Simulation summary

Q: What does HSE06 with spin-orbit coupling give for Tl3SrBiTe4 (space group No. 8)?
A: The theoretical E_g is 0.34 eV.

Q: What does r²SCAN give for Cs4NaPbNS3 (space group No. 2)?
A: The formation energy per atom is -0.97 eV atom⁻¹.

Q: What does r²SCAN give for Lu3Sc3V6Ge5Si (space group No. 44)?
A: The K_0 is 95 GPa.

Q: What does r²SCAN+U give for Ba2NiPdO5 (space group No. 12) (remark: the magnetic order is undecided)?
A: The site magnetic moment (max.) is 1.01 Bohr magnetons, the saturation magnetic polarisation J_s is 0.00 T and the energetic preference for ferromagnetism over the lowest-lying alternative ordering is -1 meV per magnetic atom.

Q: What does r²SCAN give for CoPd3Ge2(10-10) surface (space group No. 189)?
A: The surface energy γ is 1.44 J m-2.

Q: What does r²SCAN+rVV10 give for the (21-31) surface plane of tellurium trioxide (TeO3) (space group No. 167)?
A: The surface energy γ is 1.54 J m-2.

Q: What does r²SCAN+D4 give for paraguanajuatite (bismuth(III) selenide)?
A: The G is 19 GPa and the E is 47 GPa.
As measured, Bi2Se3 (R-3m) has a Young's modulus of 110.2 GPa (Se-deficient, Bi-rich, c-axis-oriented film on InP(111), nanoindentation).

Task: estimate the r²SCAN result for K2Ba4Hf4RuOsO18 (space group No. 10).
Answer: average volume per atom 13.7 Å³/atom